Computed values

r2SCAN+rVV10 predicts that the reaction CH3* + H* → CH4(g) (recombinative desorption) at two neighbouring top atoms (Ge-CH3 and Ge-H) on otherwise H-passivated Ge(111) surface (A = 1.25 nm² per surface cell) (remark: this method missed its lab check on barriers) has an activation barrier of 2.63 eV and a reverse barrier (from the adsorbed products) of 1.49 eV.